Computed values

Q: What does HISS + one-dimensional multiphonon theory with HSE06 coupling give for a Sb-on-Ga antisite in zinc blende gallium(III) antimonide (F-43m) (net magnetization 0 μB (q = +2), 1 μB (q = +1)) (remark: other routes probably dominate; depends on where the coupling is taken; such values missed their lab check badly, and real capture can be far faster)?
A: The σp (direct multiphonon, 300 K, q = +1) is 4e-23 cm².

Task: estimate the r²SCAN+rVV10 result for a gain peak (mostly the symmetric C-H stretch of CH3 bonded to Si) in the infrared difference spectrum (after less before, reacting groups only, field normal to the surface, 20 cm-1 line width) of the step N-H* + SiMe3(NMe2) → N-SiMe3* + HNMe2 on Si(100)-(2×1) surface made up of H–Si–Si–NH2 dimers with all NH2 groups on one side of the row (lateral cell size 1.2 nm²) (remark: not checked against measurements; the product may have lower forms).
Answer: height-matched single-line IR intensity gained per simulation cell 2.7 km/mol

Task: estimate the r²SCAN molecular dynamics result for a recoiling O atom in hafnium(IV) oxide (m-phase (baddeleyite, a < b < c, β = 99°), PKA coordinated by 3 Hf, 192 atoms, T = 0 K, recoil along [0.28 -0.91 -1] at 45° to a bonded-neighbour direction, passing 0.3 Å from the O atom 2.5 Å downrange, one trajectory, E_PKA = 39.1 eV) (remark: the pseudopotentials are a few % off in the closest collision).
Answer: primary knock-on atom (PKA) kinetic energy Ek at a simulation time of 2.59 fs 35.88 eV, primary knock-on atom (PKA) kinetic energy Ek at a simulation time of 3.64 fs 32.74 eV, primary knock-on atom (PKA) kinetic energy Ek at a simulation time of 5.83 fs 24.47 eV, primary knock-on atom (PKA) kinetic energy Ek at a simulation time of 8.3 fs 18.31 eV, primary knock-on atom (PKA) kinetic energy Ek at a simulation time of 12.83 fs 3.18 eV and primary knock-on atom (PKA) kinetic energy Ek at a simulation time of 19 fs 0.59 eV

Q: What does PBEsol on HSE06 geometries give for substitutional B on the Si site adjacent to an O vacancy in zircon-type hafnium(IV) silicate (charge +2, spin 1/2, about Cs symmetry, nucleus: Hf with 7 O at 2.08 to 2.25 Å, 2.25 Å from the atom with the most spin)?
A: The Voronoi spin population of the atom is -0.008 electrons.